When Cr2F9 (space group P1, #1) is calculated with r2SCANh, the enthalpy of formation is -2.46 eV atom⁻¹.